First-principles data

| crystal | method | remark | result |
|---|---|---|---|
| β-Al0.25In0.25Ga1.5O3/β-Al0.75In0.5Ga0.75O3 on β-Al0.25In0.25Ga1.5O3(010) | a dielectric-dependent hybrid with spin–orbit coupling | - | electron barrier from the first layer into the second 0.0111 eV; theoretical first layer's gap 4.94 eV; theoretical second layer's gap 4.96 eV |
| interface of ZnxCd1−xSe (x = 0.25) with Cd0.6875Mg0.3125S0.5Se0.5, strained to InP (001) | HSE06 with spin–orbit coupling | - | electron barrier from the first layer into the second 0.265 eV; hole barrier from the first layer into the second 0.488 eV; theoretical first layer's gap 1.51 eV; theoretical second layer's gap 2.26 eV |
| GaP0.75Sb0.25/Al0.0625Ga0.9375P on GaP(001) | HSE06 with spin–orbit coupling | - | electron barrier from the first layer into the second 0.160 eV; hole barrier from the first layer into the second 0.812 eV; theoretical first layer's gap 1.25 eV; theoretical second layer's gap 2.22 eV |
| interface of β-(AlxIn1−x)2O3 (x = 0.75) with β-AlInxGa1−xO3 (x = 0.5), strained to β-Ga2O3 (010) | a dielectric-dependent hybrid with spin–orbit coupling | - | electron barrier from the first layer into the second -0.765 eV; theoretical first layer's gap 6.08 eV; theoretical second layer's gap 5.14 eV |
| In0.3125Ga0.6875As/In0.75Al0.125Ga0.125As0.0625P0.9375 on In0.3125Ga0.6875As(001) | HSE06 with spin–orbit coupling | - | electron barrier from the first layer into the second 0.395 eV; hole barrier from the first layer into the second 0.481 eV; theoretical first layer's gap 0.793 eV; theoretical second layer's gap 1.67 eV |
| interface of InxGa1−xP (x = 0.9375) with AlxGa1−xAs (x = 0.1875), strained to AlAs (110) | HSE06 with spin–orbit coupling | - | electron barrier from the first layer into the second 0.213 eV; hole barrier from the first layer into the second -0.142 eV; theoretical first layer's gap 1.43 eV; theoretical second layer's gap 1.50 eV |
| interface of KxAg1−xTaO3 (x = 0.5) with KTaO3, strained to K0.5Ag0.5TaO3 (001) | a dielectric-dependent hybrid with spin–orbit coupling | this method failed a lab check: barrier for electrons | electron barrier from the first layer into the second -0.0827 eV |
| interface of InxAl1−xP (x = 0.6875) with InxAl1−xAs (x = 0.125), strained to In0.375Al0.625P (001) | HSE06 with spin–orbit coupling | - | electron barrier from the first layer into the second -0.110 eV; hole barrier from the first layer into the second -0.162 eV; theoretical first layer's gap 2.10 eV; theoretical second layer's gap 1.82 eV |
| interface of GaAs0.3125P0.625Sb0.0625 with Al0.75Ga0.25P0.5625Sb0.4375, strained to In0.375Al0.625P (001) | HSE06 with spin–orbit coupling | - | electron barrier from the first layer into the second -0.224 eV; hole barrier from the first layer into the second -0.227 eV; theoretical first layer's gap 1.68 eV; theoretical second layer's gap 1.23 eV |
| interface of β-(InxGa1−x)2O3 (x = 0.125) with β-Al0.25In0.25Ga1.5O3, strained to β-Al0.25Ga1.75O3 (001) | a dielectric-dependent hybrid with spin–orbit coupling | - | electron barrier from the first layer into the second 0.170 eV; theoretical first layer's gap 4.90 eV; theoretical second layer's gap 5.08 eV |
| interface of AlxGa1−xAs (x = 0.75) with AlxGa1−xAs (x = 0.0625), strained to GaAs (001) | HSE06 with spin–orbit coupling | - | electron barrier from the first layer into the second -0.190 eV; hole barrier from the first layer into the second -0.397 eV; theoretical first layer's gap 1.96 eV; theoretical second layer's gap 1.37 eV |
| interface of InP with InxAl1−xAs (x = 0.8125), strained to In0.8125Al0.1875As (001) | HSE06 with spin–orbit coupling | - | electron barrier from the first layer into the second -0.217 eV; hole barrier from the first layer into the second -0.224 eV; theoretical first layer's gap 1.16 eV; theoretical second layer's gap 0.717 eV |
| interface of AlAs with Zn0.6875Cd0.1875Mg0.125S0.75Te0.25, strained to GaAs (110) | HSE06 with spin–orbit coupling | this method failed a lab check: barrier for electrons | electron barrier from the first layer into the second -0.294 eV |
| interface of NaSbO3 with NaTaO3, strained to SrTiO3 (001) | a dielectric-dependent hybrid with spin–orbit coupling | this method failed a lab check: barrier for electrons | electron barrier from the first layer into the second 1.51 eV |
| interface of InxAl1−xN (x = 0.0625) with AlN, strained to In0.0625Al0.9375N (10−10) | HSE06 with spin–orbit coupling | - | electron barrier from the first layer into the second 0.421 eV; theoretical first layer's gap 4.96 eV; theoretical second layer's gap 5.55 eV |
| Al0.875Ga0.125As/GaAs0.5P0.5 on GaAs(001) | HSE06 with spin–orbit coupling | - | electron barrier from the first layer into the second 0.132 eV; hole barrier from the first layer into the second -0.362 eV; theoretical first layer's gap 1.96 eV; theoretical second layer's gap 1.73 eV |
| interface of KTaxSb1−xO3 (x = 0.5) with SrTiO3, strained to CaZr0.75Ti0.25O3 (001) | a dielectric-dependent hybrid with spin–orbit coupling | this method failed a lab check: barrier for electrons | electron barrier from the first layer into the second -0.876 eV |
| interface of ZnS1−xSex (x = 0.875) with ZnS1−xSex (x = 0.75), strained to ZnS0.875Se0.125 (001) | HSE06 with spin–orbit coupling | - | electron barrier from the first layer into the second 0.0147 eV; hole barrier from the first layer into the second 0.0904 eV; theoretical first layer's gap 2.41 eV; theoretical second layer's gap 2.51 eV |
| Al0.75Ga0.25N/In0.125Al0.875N on Al0.5Ga0.5N(0001) | HSE06 with spin–orbit coupling | - | electron barrier from the first layer into the second -0.310 eV; theoretical first layer's gap 4.79 eV; theoretical second layer's gap 4.42 eV |
| interface of AlxGa1−xN (x = 0.1875) with InxGa1−xN (x = 0.125), strained to GaN (0001) | HSE06 with spin–orbit coupling | - | electron barrier from the first layer into the second -0.547 eV; theoretical first layer's gap 3.57 eV; theoretical second layer's gap 2.75 eV |
| interface of In0.625Al0.375As0.5625P0.4375 with CdS1−xTex (x = 0.125), strained to InP (110) | HSE06 with spin–orbit coupling | this method failed a lab check: barrier for electrons | electron barrier from the first layer into the second -0.478 eV |
| interface of CdxMg1−xTe (x = 0.5625) with HgxCd1−xTe (x = 0.4375), strained to CdTe (001) | HSE06 with spin–orbit coupling | - | electron barrier from the first layer into the second -0.927 eV; hole barrier from the first layer into the second -0.497 eV; theoretical first layer's gap 1.94 eV; theoretical second layer's gap 0.516 eV |
| interface of In0.1875Al0.375Ga0.4375As with Al0.625Ga0.375As0.8125P0.1875, strained to GaAs (001) | HSE06 with spin–orbit coupling | - | electron barrier from the first layer into the second 0.0453 eV; hole barrier from the first layer into the second 0.277 eV; theoretical first layer's gap 1.60 eV; theoretical second layer's gap 1.92 eV |
| interface of Si with Si0.125Ge0.78125Sn0.09375, strained to Si0.6875Ge0.3125 (001) | HSE06 with spin–orbit coupling | - | electron barrier from the first layer into the second 0.457 eV; hole barrier from the first layer into the second -0.971 eV; theoretical first layer's gap 0.918 eV; theoretical second layer's gap 0.404 eV |
| interface of InxGa1−xP (x = 0.9375) with InAs1−xPx (x = 0.8125), strained to In0.9375Ga0.0625P (110) | HSE06 with spin–orbit coupling | - | electron barrier from the first layer into the second -0.0521 eV; hole barrier from the first layer into the second -0.167 eV; theoretical first layer's gap 1.41 eV; theoretical second layer's gap 1.19 eV |
| interface of InxAl1−xSb (x = 0.8125) with InxGa1−xSb (x = 0.9375), strained to In0.9375Ga0.0625Sb (001) | HSE06 with spin–orbit coupling | - | electron barrier from the first layer into the second -0.228 eV; hole barrier from the first layer into the second -0.0596 eV; theoretical first layer's gap 0.351 eV; theoretical second layer's gap 0.0628 eV |
| interface of InxGa1−xAs (x = 0.8125) with In0.6875Al0.125Ga0.1875As0.75Sb0.25, strained to In0.625Al0.375As (001) | HSE06 with spin–orbit coupling | - | electron barrier from the first layer into the second 0.251 eV; hole barrier from the first layer into the second -0.226 eV; theoretical first layer's gap 0.412 eV; theoretical second layer's gap 0.437 eV |
| interface of GaAs1−xSbx (x = 0.25) with AlAs1−xSbx (x = 0.25), strained to AlAs0.75Sb0.25 (110) | HSE06 with spin–orbit coupling | - | electron barrier from the first layer into the second 0.327 eV; hole barrier from the first layer into the second 0.507 eV; theoretical first layer's gap 0.790 eV; theoretical second layer's gap 1.62 eV |
| interface of BaxCa1−xZrO3 (x = 0.5) with Ba0.5Sr0.5Zr0.75Sn0.25O3, strained to La0.5Bi0.5In0.5Y0.5O3 (001) | a dielectric-dependent hybrid with spin–orbit coupling | this method failed a lab check: barrier for electrons | electron barrier from the first layer into the second 0.261 eV |
| interface of In0.1875Al0.0625Ga0.75P0.0625Sb0.9375 with InAs1−xSbx (x = 0.25), strained to InAs (001) | HSE06 with spin–orbit coupling | - | electron barrier from the first layer into the second -0.781 eV; hole barrier from the first layer into the second 0.293 eV; theoretical first layer's gap 0.551 eV; theoretical second layer's gap 0.0625 eV |
| In0.9375Al0.0625As/Zn0.1875Cd0.5Mg0.3125Se on ZnSe0.25Te0.75(110) | HSE06 with spin–orbit coupling | this method failed a lab check: barrier for electrons | electron barrier from the first layer into the second 0.427 eV |
| interface of InAs1−xPx (x = 0.125) with InAs1−xPx (x = 0.75), strained to InAs0.25P0.75 (001) | HSE06 with spin–orbit coupling | - | electron barrier from the first layer into the second 0.293 eV; hole barrier from the first layer into the second 0.349 eV; theoretical first layer's gap 0.439 eV; theoretical second layer's gap 1.08 eV |